First-principles data

cubic perovskite BaO3Os was studied in r²SCAN, where its largest atomic moment equals 0.88 μB, its magnetisation equals 0.33 T and its size of the spin polarisation at Fermi level equals 28 %.